Calculated properties

crystal & space group & system & method & result \\
\hline
Nb$_3$AsTe$_3$ & P6$_3$/m & germanium replacing arsenic, 1-in-6 replacement & r2SCAN+SOC & average DOS within approximately ±0.4 eV of the Fermi level 0.407 states/eV per atom \\
Ti4AuIn3 & P4/mmm & Sn substituting for In (site 2 of 2), 1 in 12 & DFT-r2SCAN & average DOS within approximately ±0.4 eV of the Fermi level 0.848 states/eV per atom \\
Ta$_2$PtS$_2$Se$_4$ & C2/m & - & r2SCAN-L & average DOS within approximately ±0.2 eV of the Fermi level 0.148 states/eV per atom \\
LaAgSeTe & R-3m & (11-20) surface, 4.7 Å film & DFT-HSE06 & mean nearest-neighbour (NN) spacing 2.767 Å; distance between the top and bottom atomic planes of the slab 3.031 Å; minimum interatomic distance 2.717 Å \\